{"formula": "Ga1 In1 O4 Zn1", "sg": "P2/m", "case": "N_O-V_O complex, cation-ordered structure, lowest-energy configuration for each charge state", "xc": "r²SCAN", "remark": "not checked against measurements", "lowest of the three principal elastic dipole components, charge -1, Fermi level pinned to the VBM (positive = lattice dilation) [eV]": -7.8, "middle eigenvalue of the elastic dipole tensor, charge state -1, EF at the valence band maximum (positive for lattice expansion) [eV]": -4.5, "largest principal value of the elastic dipole tensor in charge state -1 with the Fermi level at the VBM (positive for lattice expansion) [eV]": -3.1}
{"formula": "dissociation step CH3NC(ad) → CH3N(ad) + C(ad) on C49-TiSi2(021) with silicon termination (unit cell with a < c < b)", "xc": "rev-vdW-DF2", "remark": "not checked against measurements", "ΔrE for separately adsorbed species [eV]": -1.12}
{"formula": "initially bare Si(100), with buckled dimers (p(2×2)), after adsorbing 5.1 Br per nm²", "case": "1.18 nm² cell", "xc": "r2SCAN+rVV10", "remark": "from a provisional projection", "initial-state average ICOHP of the back bonds to Si left unbroken, for surface Si that gains 1 added Br neighbors [eV]": -5.59, "mean ICOHP per intact Si–Si back bond in the modified surface, surface Si carrying 1 added Br [eV]": -5.27}
{"formula": "RhO(CH2CHCHCH2)(a) → RhO(a) + CH2CHCHCH2(a) on the rhodium (211) surface", "xc": "harmonic transition-state theory on r2SCAN+rVV10//rev-vdW-DF2", "remark": "the same calculation in rev-vdW-DF2 missed its lab check on barriers; the slab's lower magnetic state isn't used", "log10 of the rate constant of the forward reaction in s⁻¹ at 200 °C": 8.8, "log10 of the rate constant of the forward reaction in s⁻¹ at 300 °C": 9.6, "log10 of the rate constant of the forward reaction in s⁻¹ at 400 °C": 10.2, "log10(k_rev/s⁻¹) at 300 °C, per site at unit coverages": 5.1}
{"formula": "the reaction MoOCl3* + B* → MoOCl2* + BCl* on Mo(110)", "xc": "r2SCAN+rVV10//rev-vdW-DF2", "remark": "this method puts whole depositions too far uphill", "ΔrE for separately adsorbed species [eV]": 0.57}
{"formula": "H2SO4 attack on an In(OH)2(H2O)-AsH2 cluster representing InAs with In–As bond rupture in aqueous medium", "case": "with 3 extra waters treated explicitly, 1 mol L⁻¹ preassembled etchant, metal first coordinates the incoming group", "xc": "PBE0-D3(BJ)/SMD//B3LYP-D4", "remark": "this method missed its lab check; the change with temperature is unreliable; the metal has fewer neighbors than in many solids, so may react far more easily than its film; the metal may hold too few waters; ωB97M-V's barriers on metals are below measured ones", "log10 of the reaction rate per bond in 1/s from the Eyring equation at 80 °C with the preassociated etchant complex at 1 M": -1.2, "log10 of the reaction rate per bond in 1/s from the Eyring equation at 160 °C with the preassociated etchant complex at 1 M": 1.7}
{"formula": "transition state of the gas-phase protolysis Pt(MeCp)(CH3)3 + HCl → Pt(CH3)3Cl + MeCpH", "case": "singlet path; MeCpH: 1-methylcyclopentadiene", "xc": "ωB97X-D3(BJ)", "d(Pt–C) of the breaking bond [angstrom]": 2.33, "Mayer bond order of the breaking Pt–C bond": 0.94, "d(H–Cl) of the breaking bond [angstrom]": 1.32, "Mayer bond order of the breaking H–Cl bond": 0.85, "distance between the Pt and Cl atoms of the bond being made [angstrom]": 3.00, "Mayer bond order of the forming Pt-Cl bond": 0.21}
{"formula": "Si2H6* + Cl* → SiH3SiH2* + HCl* on Ru/Si-terminated CsCl-type RuSi(110)", "xc": "harmonic transition-state theory on r2SCAN+rVV10//rev-vdW-DF2", "remark": "the same calculation in rev-vdW-DF2 missed its lab check on barriers; a bond is so stretched that an adsorbate may be little more than its pieces", "log10(k_rev/s⁻¹) at 300 °C, per site at unit coverages": 12.9}
{"formula": "Ge3 Ir1 La1", "sg": "I4mm", "case": "DFT-r2SCAN optimised crystal structure", "xc": "HSE", "⟨vF⟩ [×10⁵ m/s]": 7.35}
{"formula": "bare (0001) face of beta-Si3N4", "case": "Cl atom (bonded to Si, and to Si of the surface) of intact adsorbed SiMe3Cl, θ = 0.67 nm⁻²", "xc": "r2SCAN ΔSCF on r2SCAN+rVV10 geometries", "remark": "not checked against measurements; the surface is metastable, as it has a lower form; at best metastable, as a reacted form is lower", "Cl 2p3/2 binding energy shift relative to Cl bonded to Si in gas-phase trimethylchlorosilane [eV]": 1.09, "initial-state part of the Cl 2p3/2 shift (relative to Cl bonded to Si in gaseous SiMe3Cl) [eV]": 2.68, "final-state (screening) part of the Cl 2p3/2 shift (relative to Cl bonded to Si in gaseous SiMe3Cl) [eV]": -1.59}
{"formula": "the reactant complex of the gas-phase oxidative addition Ni(CO)3 + Si2H6 → Ni(SiH3)2(CO)3", "case": "singlet", "xc": "PW6B95-D3(BJ)//ωB97X-D3(BJ)", "remark": "not checked against measurements", "relative enthalpy ΔH at 298 K (isolated reactants taken as zero) [kJ/mol]": -33.3}
{"formula": "initially clean Ir(111) after adsorption of 3.9 Br atoms per nm²", "case": "removal of one surface atom as Ir(g), 0.76 nm² supercell", "xc": "RPBE//r2SCAN+rVV10", "remark": "not checked against measurements; an upper bound", "ΔE_removal at the most favorable site found, with any ligands drawn from the surface [eV]": 7.02}
{"formula": "monoclinic ZrO2", "case": "Te_O center, most stable geometry for each charge state", "xc": "HSE", "remark": "not checked against measurements", "hydrostatic strain-induced shift in formation energy for charge state q = 0 at ΔV/V = -1.5% [meV]": 233, "hydrostatic strain-induced shift in formation energy for charge state q = 0 at ΔV/V = +1.5% [meV]": -264, "formation enthalpy change of the defect in charge state 0 with -2% equibiaxial strain in the (001) plane [meV]": 997, "formation enthalpy change of the defect in charge state 0 with +2% equibiaxial strain in the (001) plane [meV]": -920, "ΔEf (q = 0) at -1% strain under uniaxial stress along [100] [meV]": 60, "ΔEf (q = 0) at +1% strain under uniaxial stress along [100] [meV]": -80}
{"formula": "free pair of neutral lithium and silicon atoms", "case": "lowest-energy state found, zero impact parameter, as a function of c.m. collision energy", "xc": "scalar-relativistic CCSD(T)", "remark": "not checked against measurements", "internuclear separation at closest approach for E = 1 eV [angstrom]": 1.626, "internuclear separation at closest approach for E = 3 eV [angstrom]": 1.479, "internuclear separation at closest approach for E = 10 eV [angstrom]": 1.148, "internuclear separation at closest approach for E = 30 eV [angstrom]": 0.836, "internuclear separation at closest approach for E = 100 eV [angstrom]": 0.581, "internuclear separation at closest approach for E = 300 eV [angstrom]": 0.3864}
{"formula": "rutile GeO2", "sg": "P42/mnm", "case": "Co_Ge center, most stable geometry for each charge state", "xc": "r²SCAN", "remark": "not checked against measurements", "lowest of the three principal elastic dipole components, charge -1, Fermi level pinned to the VBM (positive = lattice dilation) [eV]": -1.3, "middle eigenvalue of the elastic dipole tensor, charge state -1, EF at the valence band maximum (positive for lattice expansion) [eV]": 0.9, "largest principal value of the elastic dipole tensor in charge state -1 with the Fermi level at the VBM (positive for lattice expansion) [eV]": 2.1}
{"formula": "CoCl2(10-14)", "case": "reaction Co(C2H5)2* → Co vacancy + Co(C2H5)2(g) at a top Co atom (originally bonded to 5 Cl), 1.49 nm² cell", "xc": "RPBE//r2SCAN+rVV10", "remark": "not checked against measurements; another spin state is close in energy; its electronic state is in doubt", "E_des(etch product) [eV]": 0.88}
{"formula": "intermediate that forms when the F⁻ ion cleaves the Sc–N bond of an aqueous Sc(OH)2(H2O)-NHSc(OH)2(H2O) cluster representing ScN", "case": "3 further explicit waters, etchant at 1 mol/L, a path on which the metal first binds the new group; at this point: with the bond whole and a new group other than water on the metal", "xc": "ωB97M-V/SMD//B3LYP-D4", "Sc-N WBO (bond to leaving group)": 0.37, "central Sc atomic charge (IAO) [e]": 1.34, "q_IAO(leaving N) [e]": -1.04, "new-bond Sc–F Wiberg index": 0.57}
{"formula": "the gas-phase dissociation Zn(GeH3)Cl → Zn(GeH3) + Cl", "xc": "r2SCAN-D4//ωB97X-D3(BJ)", "remark": "not checked against measurements", "BDE(0 K) [eV]": 4.53}
{"formula": "Pd4 Y3", "sg": "R-3", "case": "DFT-r2SCAN optimised crystal structure", "xc": "HSE", "⟨vF⟩ [×10⁵ m/s]": 5.20}
{"formula": "amorphous Al2O3 on amorphous InGa3Zn2O8", "case": "O atom (bonded to 1 H at 0.96 Å, 1 Ga at 1.85 Å and 1 Zn at 2.16 Å; bonded to the added H; 0.8 Å into the amorphous InGa3Zn2O8 from the interface) at interstitial H (charge +1; 0.7 Å into the amorphous InGa3Zn2O8 from the interface) in a stack", "xc": "PBEsol ΔSCF on HSE06 geometries", "remark": "atoms' shifts narrowly missed their lab check; one small model of the interface; includes a wider rearrangement of the stack", "O 1s core-level shift relative to the same atom in the defect-free structure [eV]": 1.37, "initial-state contribution to the O 1s core-level shift relative to the same atom without the defect [eV]": 0.62, "final-state component of the O 1s CLS vs. the same atom in the defect-free cell [eV]": 0.75}
{"formula": "single Au atom on Se-deficient freestanding monolayer 1T-HfSe2, with a closest pair of Se atoms removed from the top and bottom surfaces", "case": "initial adsorption site, periodic layer of 46 atoms per supercell", "xc": "HSE06+rVV10 on r2SCAN+rVV10 geometries", "remark": "the spin state depends on the k-mesh", "HOMO energy referenced to vacuum at the atom-bearing face [eV]": -4.90, "lowest unoccupied molecular orbital (LUMO) energy with respect to the vacuum on the atom's side of the sheet [eV]": -4.63}
{"formula": "amorphous SiO2 slab bearing 4.1 surface Si-CH3 groups per nm²", "case": "reaction RuO4 → RuO4 (which only trades O with the surface, and is left with no bond to it), surface cell area 1.45 nm²", "xc": "rev-vdW-DF2//r2SCAN+rVV10", "remark": "not checked against measurements; a product has no bond to the surface, and might desorb; may include the release of crowding strain; one patch of a glass that a learned potential made; other bonds change too; the slab may have a lower form", "energy change of reaction from isolated reactants to adsorbed products [eV]": -0.25}
{"formula": "the gas-phase dissociative ionization e⁻ + AlMe2(NMe2) → AlMe2⁺ + NMe2 + 2 e⁻", "xc": "r2SCAN-D4//ωB97X-D3(BJ)", "remark": "not checked against measurements", "thermochemical reaction threshold ΔE(0 K) [eV]": 10.04}
{"formula": "dissociative electron attachment to gas-phase MoCl4(OH) producing MoCl4⁻ and OH", "xc": "PBE0-D3(BJ)//ωB97X-D3(BJ)", "remark": "not checked against measurements", "thermochemical reaction threshold ΔE(0 K) [eV]": -0.26}
{"formula": "ZrNiSb", "sg": "Pnma", "case": "r2SCAN structure, axes b < a < c", "xc": "PBEsol + Boltzmann transport with a constant relaxation time", "remark": "the same calculation in r2SCAN missed its lab check on Hall coefficients for a constant mean free path", "low-field ordinary Hall constant at 295 K for a field applied along the a direction (positive if hole-like) [×10⁻¹⁰ m³/C]": 6.40, "ordinary Hall effect (OHE) coefficient in a weak b-axis magnetic field at 295 K (negative for electrons) [×10⁻¹⁰ m³/C]": 3.09, "ordinary Hall coefficient R0 in the low-field limit (T = 295 K, H ∥ c, negative for electrons) [×10⁻¹⁰ m³/C]": 3.94, "direction-averaged ordinary low-field Hall coefficient RH at 295 K (negative for electrons) [×10⁻¹⁰ m³/C]": 4.48}
{"formula": "trisilylamine adsorbed on W(110), with half a layer of O in threefold hollows (2×1)", "case": "non-dissociative adsorption, θ = 0.88 nm⁻²", "xc": "r2SCAN+rVV10", "remark": "not checked against measurements; at best metastable, as a reacted form is lower in r2SCAN+rVV10", "binding energy to the surface (negative if bound) [eV]": -0.99}
{"formula": "hydroxylated monoclinic HfO2(-111), with 2.3 terminal OH and 2.3 bridging OH per nm²", "case": "surface Hf atom (bonded to 6 O, and to N of the adsorbate; 1.8 Å below the adsorbate-free surface's top heavy atom; one of 2 alike) beside the adsorbed product of the step O-H* + HfCp(NMe2)3 → O-Hf(C5H5)(NMe2)2* + HNMe2, coverage 0.76 per nm²", "xc": "PBEsol ΔSCF on r2SCAN+rVV10 geometries", "remark": "its lab check passed, but had no case like this; its calibration, in a metal, may not carry over; the product may have lower forms; less sure for a transition metal in a compound", "Hf 4f7/2 binding energy (referenced to the vacuum level of the adsorbate-free surface, calibrated to one measured line) [eV]": 20.97}
{"formula": "a-In–Ga–Zn–O with cation ratio In:Ga:Zn = 5:1:3", "case": "O atom (bonded to 2 In and 2 Zn; 3.48 Å from the defect) at interstitial H (charge -1; as a hydroxyl; nearest metals In at 2.4 Å, In at 2.6 Å, In at 2.6 Å, Ga at 2.7 Å and In at 3.0 Å)", "xc": "LAK on r2SCAN geometries", "remark": "such values missed their lab check; a learned potential made the glass; the structure isn't a minimum in HSE06; it may ionize in a larger cell; metals trap two of the electrons, and in HSE06 such forms are almost never as stable as charge +1", "oxygen-17 quadrupolar coupling C_Q [MHz]": 3.06}
{"formula": "gaseous TiCl4(NH3)", "xc": "PBE0-D3(BJ)", "shortest Ti-Cl distance, centre to ligand [angstrom]": 2.197, "largest Ti-Cl separation between central Ti and a ligand Cl [angstrom]": 2.211, "r(Ti-N) between the central atom and the ligand [angstrom]": 2.273, "IAO atomic charge at the Ti center [e]": 1.22, "net Bader charge on the Ti center [e]": 2.12}
{"formula": "electron-attachment-induced fragmentation of vapor-phase TaClBr into TaCl⁻ and neutral Br", "xc": "PBE0-D3(BJ)//ωB97X-D3(BJ)", "remark": "not checked against measurements; includes a large, rough spin-orbit shift; a ground state's spin is unsure", "thermochemical reaction threshold ΔE(0 K) [eV]": 3.39}
{"formula": "4H-SiC", "case": "B_Si-V_Si complex, hexagonal–hexagonal Si site pair, spin magnetic moment 2 μB at charge -1 and 3 μB at charge -2, in a higher-lying local minimum at charge -1", "xc": "r²SCAN", "remark": "may be a broken-symmetry spin state; the spin is unsure; the pair isn't bound at some charges; this method missed its lab check", "trap level Et − Ev (1−/2−) [eV]": 1.38, "trap depth Ec − Et (1−/2−) [eV]": 1.23}
{"formula": "aqueous cleavage of the Sn-O bond of Sn(CH3)(OH)2-OSn(OH)2CH3 (a cluster model of a tin-oxo resist) by HF with H3O⁺", "case": "with 3 extra explicit solvent waters and 1 molar etchant (already assembled), an alternative to the lowest-lying pathway found, new ligand first attaches to the metal center", "xc": "PBE0-D3(BJ)/SMD//B3LYP-D4", "remark": "this method missed its lab check; the metal has fewer neighbors than in many solids, so may react far more easily than its film; the metal may hold too few waters; ωB97M-V's barriers on metals are below measured ones; forms with a further bridge, which can be much lower, were left out", "ΔG‡ at 25 °C (maximum rise in G from the reactants or any prior minimum) [kJ/mol]": 40.4}